First-principles data

[r²SCAN] Nb₅Pt₃O in P6₃/mcm: Fermi-level DOS including spin-orbit effects = 0.68 per eV per atom, atomization energy per atom with SOC = 6.53 eV atom⁻¹
[r²SCAN] Pd₉Sn₂Sb in P4/mmm: Fermi-level DOS including spin-orbit effects = 0.30 per eV per atom
[r2SCAN+rVV10] Pd3AuBi8 in R-3: Fermi-level DOS including spin-orbit effects = 0.41 per eV per atom
[r²SCAN] ordered Sr₀.₅Ca₀.₅Sn in Pmc2₁: Fermi-level DOS including spin-orbit effects = 0.38 per eV per atom
[r²SCAN] BiGaO₄ in Cmmm: Fermi-level DOS including spin-orbit effects = 0.008 per eV per atom
[r²SCAN] BaSr2CaAu in P4/mmm: Fermi-level DOS including spin-orbit effects = 0.97 per eV per atom
[r²SCAN] CoZnSb in Pnma: Fermi-level DOS including spin-orbit effects = 0.61 per eV per atom
[r²SCAN] TaPd₄Pt₄ in I4/mmm: Fermi-level DOS including spin-orbit effects = 0.92 per eV per atom
[r²SCAN] YIr5Si2 in Immm: Fermi-level DOS including spin-orbit effects = 0.71 per eV per atom, atomization energy per atom with SOC = 6.40 eV atom⁻¹
[r²SCAN] BaCa₂Pt₉ in R3̄m: Fermi-level DOS including spin-orbit effects = 0.48 per eV per atom
[r2SCAN+rVV10] Co₅IrTe₁₂ in C2/m: Fermi-level DOS including spin-orbit effects = 0.46 per eV per atom
[r²SCAN] LaPt₄Sn₂ in I4/mcm: Fermi-level DOS including spin-orbit effects = 0.35 per eV per atom
[r²SCAN] ZrTaSn in P4/nmm: Fermi-level DOS including spin-orbit effects = 0.46 per eV per atom
[r²SCAN] TiCrSb in Pnma: Fermi-level DOS including spin-orbit effects = 0.28 per eV per atom
[r²SCAN] Mg₂Pt₃Si₅ in Cmc2₁: Fermi-level DOS including spin-orbit effects = 0.23 per eV per atom, atomization energy per atom with SOC = 4.72 eV atom⁻¹
[r²SCAN] HfZrNiIr in F-43m: Fermi-level DOS including spin-orbit effects = 0.79 per eV per atom, atomization energy per atom with SOC = 6.32 eV atom⁻¹
[r²SCAN] SrAg₄Bi in F4̄3m: Fermi-level DOS including spin-orbit effects = 0.40 per eV per atom
[r²SCAN] Rb2UOs3O12 in C2: Fermi-level DOS including spin-orbit effects = 0.30 per eV per atom
[r2SCAN+rVV10] CsLiCrTe₃ in P2₁/m: Fermi-level DOS including spin-orbit effects = 0.26 per eV per atom
[r²SCAN] Ba₄Au₅Ge₃ in Cm: Fermi-level DOS including spin-orbit effects = 0.32 per eV per atom
[r²SCAN] ScCo₄Au in F4̄3m: Fermi-level DOS including spin-orbit effects = 0.94 per eV per atom
[r²SCAN] La₃NiPt₂ in Pnma: Fermi-level DOS including spin-orbit effects = 0.73 per eV per atom, atomization energy per atom with SOC = 5.30 eV atom⁻¹
[r²SCAN] Ba2PtAu3In4 in P-4m2: Fermi-level DOS including spin-orbit effects = 0.51 per eV per atom
[r²SCAN] B2 ZrPt: Fermi-level DOS including spin-orbit effects = 0.89 per eV per atom, atomization energy per atom with SOC = 6.33 eV atom⁻¹